First-principles data

EuO(NO$_3$) in Aem2, orthorhombic; r2SCAN+rVV10; electron effective mass along c: 10 m_0; m$_e$* along b: 12 m_0
ScInSn in Cmcm, orthorhombic; DFT-r2SCAN; elastic shear modulus: 41.7 GPa; Young's modulus: 104 GPa; Poisson's coefficient ν: 0.25; mass per unit volume: 6.65 g/cm³; bulk modulus B: 67.3 GPa; universal anisotropy: 0.52
SrLaPt$_{10}$ in Pmmm, orthorhombic; DFT-r2SCAN; Sr 4d projected DOS at the Fermi level (states/eV per Sr atom): 0.11; La 5d projected DOS at the Fermi level (states/eV per La atom): 0.17; La 4f projected DOS at the Fermi level (states/eV per La atom): 0.050; Pt 5d projected DOS at the Fermi level (states/eV per Pt atom): 0.64
Sr2NiPd3Sb4 in P-4m2; DFT-r2SCAN; electric field gradient V$_{zz}$ at Sr: 1.30 ×10²¹ V/m²; η$_Q$(Sr): 0.13; magnitude of the Sr quadrupole coupling constant: 9.59 MHz; position of the highest-frequency peak in the strontium NQR spectrum: 1.60 MHz; electric field gradient V$_{zz}$ at Ni: -1.03 ×10²¹ V/m²; η$_Q$(Ni): 0.00
La$_2$PdAg$_3$ in Pmm2, orthorhombic; DFT-r2SCAN; ΔH$_f$: -0.4 eV/atom
FeIr$_2$ in Cmcm, orthorhombic; DFT-r2SCAN; mean atomic volume: 14 A^3/atom
KNa$_6$Au$_4$ in P$\bar{6}$m2, hexagonal; DFT-r2SCAN; worst-axis ρ$_{0λ}$: 26.3 ×10⁻¹⁶ Ω m²
Sc$_6$AgAl$_5$ in Cmmm, orthorhombic; DFT-r2SCAN; plasma frequency: 2.96 eV; rms band velocity at the Fermi level: 3.51 ×10⁵ m/s; ρ·λ: 21.0 ×10⁻¹⁶ Ω m²; lowest free-carrier plasma energy: 2.80 eV; maximum plasma energy ħω_p: 3.13 eV; figure of merit ρλ along the optimal transport axis: 18.7 ×10⁻¹⁶ Ω m²
Rb$_2$PdAuO$_4$ in Amm2, orthorhombic; DFT-r2SCAN; electron effective mass along [100]: 2.1 m_0; m$_e$* along b: 29 m_0
riotintoite (Al(SO$_4$)(OH)·3H$_2$O); DFT-HSE06; theoretical bandgap energy: 7.7 eV
K$_2$ScNpSe$_4$ in P2/m, monoclinic; r2SCAN+rVV10; theoretical min. direct gap: 0.41 eV
Ra$_2$LuNpO$_6$ in Fm$\bar{3}$m, cubic; DFT-r2SCAN; energy above the convex hull: 0.0 meV per atom; cohesive energy of the solid: 6.27 eV/atom; mass per unit volume: 9.63 g/cm³; DFT+SOC formation energy: -3.421 eV/atom